Calculated properties

Formula & Symmetry & System & Theory & Remark & Result \\
\hline
Ti₂NbSb & Ama2 & -1.5% (001) biaxial strain & PET-OMat-S (machine-learned potential) & - & volume 17.9 Å³ per atom \\
Sr2Cu2O5 & Pbam & +1.2% uniaxial strain along [100] & HSE06 & doubtful & theoretical minimum vertical band gap 0.779 eV \\
ordered In₀.₇₅Ga₀.₂₅S & Cm & +1% (100) biaxial strain & rev-vdW-DF2 & - & volume 25.8 Å³ per atom \\
USi3 & Pm-3m & - & PBEsol & - & bulk modulus B 147 GPa \\
CaPdSn & P2₁/c & - & r2SCAN & - & volume 24.4 Å³ per atom \\
CO₂ & Pbcn & 6 GPa & evGW0@r²SCAN & - & theoretical energy band gap 10.95 eV \\
TaRh₂ & Cmmm & +1.5% biaxial strain parallel to (100), zero out-of-plane strain & PET-MAD-S 1.6 (machine-learned potential) & - & elastic strain energy 10.28 meV/atom; mean in-plane stress σ_∥ (positive = tensile) 7.228 GPa \\
VPt₈ & I4/mmm & - & PBEsol & - & heat of formation -0.29 eV per atom \\
TiNbMoAl2 & P-1 & +2% uniaxial strain along [001] & PET-OMAD-S (machine-learned potential) & - & volume 16.0 Å³ per atom \\
C₁₄H₁₄N₄O₆ & P1̄ & +1.5% uniaxial strain parallel to [100] & r²SCAN+D3(BJ) & without LO-TO splitting & ω_max(Γ) 3456 1/cm \\
Pd2AsTe & P-6m2 & - & MACE-MPA-0 (machine-learned potential) & - & elastic stiffness constant C44 11.43 GPa; ν (Hill average) 0.433; polycrystalline longitudinal sound velocity 3.955 km/s; speed of sound (shear waves, polycrystal) 1.356 km/s; θ_D from elastic constants 168.9 K \\
CrRh₁₂Zn₃ & P4/mmm & lattice fixed to that of CrPt₁₂Zn₃ & PBEsol & - & average nearest-neighbor distance ⟨d_NN⟩ 2.713 Å; average nearest-neighbor distance at the 12-coordinate Rh site 2.736 Å \\
HfPtO₄ & Cmmm & P2/m before relaxation & LDA & - & theoretical energy band gap 0.41 eV \\
YMn₃Ga₉ & C2/m & - & PBEsol & - & average nearest-neighbor distance ⟨d_NN⟩ 2.553 Å; b 12.47 Å; lattice angle β of the conventional cell 111.5 degrees; mean distance between the Ga site and its first-shell neighbors 2.816 Å \\
AgCN & R3m & - & DD-PBE0 & - & theoretical minimum vertical band gap 5.538 eV \\
Cu5Pb & C2/m & - & r2SCAN & - & heat of formation 0.17 eV per atom \\